Calculated properties

compound  space group  case  theory  remark  result
gaseous Ge(nacnac)2  -  nacnac: N,N'-dimethyl-2,4-pentanediiminato  ωB97M-V//PBE0-D3(BJ)  spin-contaminated; a ground state's spin is unsure  ground-state spin multiplicity 1
orthorhombic In2PtSr  Cmcm, No. 63  r²SCAN geometry, a < c < b setting  HSE06 + Boltzmann transport with a constant relaxation time  the same calculation in r2SCAN missed its lab check on Hall coefficients for a constant mean free path  ordinary weak-field Hall coefficient at 295 K (negative if electron-like) (field along a) -4.29 ×10⁻¹⁰ m³/C; ordinary weak-field Hall coefficient at 295 K (negative if electron-like) (field along b) 2.12 ×10⁻¹⁰ m³/C; ordinary weak-field Hall coefficient at 295 K (negative if electron-like) (field along c) 0.216 ×10⁻¹⁰ m³/C; ordinary weak-field Hall coefficient at 295 K (negative if electron-like) (averaged over directions) -0.651 ×10⁻¹⁰ m³/C
5-layer stack of WSe2 in AbA BcB AbA BcB CaC stacking  -  registry given bottom first, anions in caps  r²SCAN+rVV10  not checked against measurements  mean electrostatic potential at layer 5's atoms minus layer 4's (from the bottom) -54.7 mV; electron transfer upward from layer 4 to layer 5 1.49 ×10¹² cm⁻²
interstitial O near the interface of amorphous HfO2 on amorphous In3GaZn2O8  -  1.8 Å into the amorphous In3GaZn2O8 from interface 1, bonded to 1 Hf + 1 O at charge +2, bonded to 1 Hf + 2 Zn at charge -2  TASK  one site in one model; a metastable level in HSE06; the glass itself may hold the carrier; its depth differs with its charge; the same calculation in HSE06 missed its lab check  transition level above valence band of amorphous In3GaZn2O8 (0/-1) 0.55 eV; transition level above valence band of amorphous In3GaZn2O8 (-1/-2) 0.30 eV
cuprostibite (Cu2Sb)  -  -  RPBE  not checked against measurements  electron-phonon coupling constant λ 0.388; transport electron-phonon coupling constant λ_tr (along a) 0.422; transport electron-phonon coupling constant λ_tr (along c) 0.372; logarithmic average phonon energy ω_log 10.1 meV
I adatom layer on the Si-terminated (112) face of tetragonal-phase MoSi2  -  supercell area of 1.24 nm²  rev-vdW-DF2  the surface itself rearranges  work function (8.1 per nm²) 4.94 eV; mean Bader charge per adsorbate (8.1 per nm²) -0.34 e; work function (8.9 per nm²) 4.92 eV; mean Bader charge per adsorbate (8.9 per nm²) -0.32 e; work function (9.7 per nm²) 4.74 eV; mean Bader charge per adsorbate (9.7 per nm²) -0.32 e
gaseous WOBr2  -  name: dibromooxotungsten  binary-encounter-Bethe (BEB) theory on Hartree-Fock orbitals with an ωB97M-V threshold  not checked against measurements; Hartree-Fock's electronic state may differ from DFT's; a ground state's spin is unsure  electron-impact ionization rate coefficient (Maxwellian electrons, kT = 2 eV) 3e-16 m³/s; electron-impact ionization rate coefficient (Maxwellian electrons, kT = 3 eV) 2.6e-15 m³/s; electron-impact ionization rate coefficient (Maxwellian electrons, kT = 5 eV) 1.8e-14 m³/s; electron-impact ionization rate coefficient (Maxwellian electrons, kT = 10 eV) 9.2e-14 m³/s
cubic Rh  Fm-3m, No. 225  substitutional vanadium  r2SCAN  -  relaxation volume (216-site supercell) -1.0 Å³; distance from the defect atom to the nearest Rh atom 2.65 Å; Bader charge of the V defect atom 1.30 e
a proton bound to O at the 180° domain wall on (11-20) in R3c LiNbO3  -  the Y wall, charge +1, defect at (0.625, 0.875, 0.25) of the non-polar parent's rhombohedral cell, one defect per 82 Å² of wall  r²SCAN on r²SCAN+rVV10 geometries  not checked against measurements; uncorrected for its images' field, which can attract the wall  binding energy to the wall (positive if they attract) 0.108 eV; size of its energy difference between the two domains 0.017 eV
two H sitting in one O vacancy of amorphous In-Ga-Zn oxide having In:Ga:Zn = 10:1:1  -  sample of 7 electron-trapping sites, Fermi energy at the conduction band edge  r2SCAN  a learned potential made the glass; not checked against measurements  share of sites whose stable charge is +2 100 %
monoclinic ZnGaInO4  P2/m, No. 10  Fe replacing Ga (Fe_Ga), Ga and Zn ordered in rows, charge +1, spin 2, about Cs symmetry, nucleus: Zn with 4 O at 1.97 to 2.00 Å, 3.33 Å from the atom with the most spin, mean of 2 alike  HSE06  the isotropic part lacks core polarization  isotropic ⁶⁷Zn hyperfine coupling a 1.48 MHz; axial ⁶⁷Zn hyperfine coupling b (A∥ = a + 2b) 0.29 MHz
ethanoic acid adsorbed on an uncovered copper (111) surface  -  undissociated, 1.14 molecules/nm²  RPA@PBEsol//r²SCAN+rVV10  this method missed its lab check  adsorption energy (negative if bound) -0.35 eV
free-standing ZrO2 slab (parent phase: polar orthorhombic Pca21, orientation: (100), cation layers: 6)  -  polar axis along c, under -1.5% biaxial strain, clean surfaces  one-shot HSE06 on r²SCAN+rVV10 orbitals and geometries  not checked against measurements; the k-mesh can miss a band edge  ionisation energy (mean of both faces) 8.49 eV; electron affinity (mean of both faces) 3.15 eV; calculated band gap (counting any surface states) 5.34 eV
•N≡Ga3 center near the interface of Al2O3 on GaN(0001)  -  1.0 Å into the GaN from interface 2, the N face, (000-1), of GaN against Al2O3, total charge +1, reaction: among the atoms of N-H + H on an anion, a step that breaks N-H, O-H, Al-O, Al-O and Al-O and forms N-H, O-Al and O-H  r²SCAN + transition-state theory with a kT/h prefactor  one path at one site in one model; a more direct path may be much lower; more than one step, with one saddle converged; not checked against measurements  log10 of the zero-point-corrected reverse rate per second (at 125 °C) -3.2; log10 of the zero-point-corrected reverse rate per second (at 400 °C) 3.6
two-atom system of uncharged Ge and Zr in free space  -  lowest-energy electronic solution found, vs. two non-interacting atoms  scalar-relativistic MP2  not checked against measurements  interaction energy (1.6 Å apart) 9.871 eV; interaction energy (1.8 Å apart) 2.104 eV; interaction energy (2 Å apart) -0.918 eV; interaction energy (2.2 Å apart) -2.672 eV
tetragonal Al2Cu  I4/mcm, No. 140  pair of hydrogen and oxygen interstitials, θ phase, 96-site supercell, H–O distance 4.39 Å, no common host neighbours, H coordinated by 2 Al and O by 4 Al  r2SCAN  -  change in the relaxation volume on pairing 0.2 Å³; largest displacement of a host atom 0.30 Å; Bader charge of H -0.90 e; shortest H-Al distance 1.64 Å; Bader charge of O -1.83 e; shortest O-Al distance 1.91 Å
charge-compensated La/Y co-doped polar orthorhombic HfO2 (Pca2_1) with La on 6.25% and Y on 6.25% of cation sites and vacancies on 3.12% of O sites  -  unstressed, one Hf28La2Y2O62 SQS, uniform polarization inversion, polar → tetragonal → reversed polar  PBEsol  not checked against measurements; includes an atom's hop to another site; the tetragonal structure is distorted  switching barrier 23.8 meV per formula unit; energy of the reversed state relative to the start, with the dopants left in place 2.1 meV per formula unit; spontaneous polarization (half the charge switched along c) 37.4 μC/cm²
SiO2 on 4H-SiC(0001) and (000-1)  -  Si dangling bond (backed by three C) with added F (charge 0; 0.1 Å into the 4H-SiC from the interface at the Si face (0001) of 4H-SiC; nearest its centre are F at 0.8 Å, Si at 0.8 Å and C at 2.1 Å) in a stack  PBEsol on HSE06 geometries  atoms' shifts narrowly missed their lab check; one small model of the interface  initial-state Si 2p binding-energy shift caused by the defect (one atom 3.4 Å from the defect's centre) -0.09 eV; initial-state Si 2p binding-energy shift caused by the defect (one atom 3.6 Å from the defect's centre) 0.02 eV; initial-state Si 2p binding-energy shift caused by the defect (mean over 2 atoms 3.7 Å from the defect's centre) 0.07 eV
an isolated pair of neutral H and Ba atoms  -  lowest electronic state found, relative to the separate atoms  scalar-relativistic MP2  not checked against measurements  interaction energy (0.4 Å apart) 258.0 eV; interaction energy (0.45 Å apart) 194.7 eV; interaction energy (0.5 Å apart) 150.8 eV; interaction energy (0.6 Å apart) 93.76 eV; interaction energy (0.7 Å apart) 59.16 eV; interaction energy (0.8 Å apart) 37.93 eV
Ba3Cd2As4  C2/m  r2SCAN structure, axes b < c < a  r²SCAN + Boltzmann transport with a constant mean free path  this method missed its lab check; without dispersion, so weakly bound layers or chains may lie too far apart; its Fermi surface is small, so slight doping could change this greatly; it has a gap, or nearly one, in some functional, so may be no metal; the bands' parts of the mean Hall coefficient nearly cancel, so unequal scattering could change even its sign; so anisotropic that a polycrystal's value can lie far from the mean  apparent carrier density from the size of the mean Hall coefficient at 295 K 0.159 ×10²² cm⁻³; Hall mobility at 295 K per nm of mean free path 1.49 cm²/(V s)
O vacancy with 2 N in place of 2 O beside it near the interface of amorphous Al2O3 on amorphous InGaZnO4  -  depth in a-InGaZnO4 = 1.5 Å, relative to interface 1  HISS  one site in one model; the glass itself may hold the carrier; the same calculation in HSE06 missed its lab check  transition level above valence band of amorphous InGaZnO4 (+2/0) 2.76 eV
gaseous SnMe3(OAc)  -  name: (acetato)trimethyltin  ωB97M-V//ωB97X-D3(BJ)  -  change in the cation's energy on relaxing from the neutral's geometry -1.34 eV
amorphous InGaZnO_x (In/Ga/Zn molar ratio 1/2/1)  -  Ga atom (bonded to 5 O; 2.49 Å from the defect) at interstitial H (charge -1; as H on metal; nearest metals Ga at 1.7 Å, Zn at 1.7 Å, Ga at 2.5 Å, Zn at 2.7 Å and Ga at 3.0 Å)  HSE06 on r²SCAN geometries  such values missed their lab check; a learned potential made the glass; usually not the lowest form at this charge; includes a lasting rearrangement of the glass  quadrupole coupling C_Q of ⁷¹Ga -15.7 MHz
gaseous BaI  -  name: barium monoiodide  CCSD(T)//ωB97X-D3(BJ)  not checked against measurements; probably a little low, as the bonds to iodine come out too short  anion vertical detachment energy 1.11 eV
free-standing (001) slab of tetragonal (P42/nmc) HfO2 with 12 cation layers  -  pristine surface, indexed using lattice parameters 3.6, 3.6 and 5.2 Å  PBEsol on r²SCAN+rVV10 geometries  not checked against measurements  surface energy (mean of both faces) 1.45 J/m2; energy relative to the bulk monoclinic (P21/c) phase 325.9 meV per cation; energy of the crystal that it was cut from relative to the bulk monoclinic (P21/c) phase 134.8 meV per cation; magnitude of the difference between its faces' vacuum levels 0.00 eV
free-standing Hf0.5Zr0.5O2 slab (parent phase: polar orthorhombic Pca21, orientation: (111), cation layers: 5)  -  polar c axis, alternating Hf/Zr planes, (1×2) surface cell, 1 O²⁻ added to the positive face and as many removed from the negative face per 91 Å²  r²SCAN+rVV10  not checked against measurements  spacing between cation layers 1 and 2 (counted from the polarization's positive face) 2.998 Å; spacing between cation layers 2 and 3 (counted from the polarization's positive face) 2.937 Å; spacing between cation layers 3 and 4 (counted from the polarization's positive face) 2.950 Å; spacing between cation layers 4 and 5 (counted from the polarization's positive face) 2.948 Å
third transition state in the aqueous cleavage of the Si-O bond of SiF3-OB(OH)2 (a cluster model of borosilicate glass) by water  -  3 further explicit waters, in pure water, associative path; at this point: H transfer  B3LYP-D4/C-PCM  -  Si-O distance (bond to the leaving group) 1.873 Å; magnitude of the imaginary frequency 571 cm-1
β-Si3N4(0001) surface with 6.0 NH2 and 6.0 NH groups per nm²  -  F atom (bonded to Si of the surface; accepting an H bond from N) of reacted XeF2 (split into Xe (with no bond to the surface), F (with no bond to the surface) and F (on Si)), θ = 0.67 nm⁻²  r²SCAN ΔSCF on r²SCAN+rVV10 geometries  not checked against measurements; other products may be lower  core-level F 1s binding-energy shift (relative to F bonded to Xe in gaseous XeF2) -1.67 eV; initial-state part of the F 1s shift (relative to F bonded to Xe in gaseous XeF2) -1.27 eV; final-state (screening) part of the F 1s shift (relative to F bonded to Xe in gaseous XeF2) -0.40 eV
gas-phase reaction CH3CHCHN(CH3)CH3 → CH3CHCHNCH3 + CH3  -  -  a collision-limit estimate on ωB97M(2)//PBE0-D3(BJ) with Lindemann falloff  not checked against measurements  log10 of an upper bound on the rate constant in s⁻¹ (300 °C, in 100 Pa of N2) -6.8
4H-polytype SiC, (000-1) surface with bilayer steps, remaining dangling bonds terminated by H  -  reaction Al(CH3)3(g) → Al(CH3)2* + CH3* (dissociative adsorption) at two neighbouring atoms of a step's edge (bare Si and bare Si), 2.62 nm² supercell  HSE06-D3(BJ)//r²SCAN+rVV10  not checked against measurements; a structure isn't fully relaxed; its electronic state is in doubt  adsorption energy before reaction (negative if bound) -1.86 eV; reaction energy (from the separated reactants to the product) -3.32 eV
the gas-phase dissociation Sn(SH)⁻ → Sn + SH⁻  -  -  ωB97M-V//ωB97X-D3(BJ)  not checked against measurements; an atom's spin-orbit lowering may be too small  dissociation energy at 0 K 1.82 eV
the reaction COOH* → CO* + OH* on Si-terminated TaSi2(10-12)  -  -  harmonic transition-state theory on rev-vdW-DF2  this method missed its lab check on barriers; the surface itself rearranges  log10 of the forward rate constant in s⁻¹ (200 °C) 3.9; log10 of the forward rate constant in s⁻¹ (300 °C) 5.4; log10 of the forward rate constant in s⁻¹ (400 °C) 6.5; log10 of the backward rate constant in s⁻¹ (300 °C, per site at unit coverages) -3.9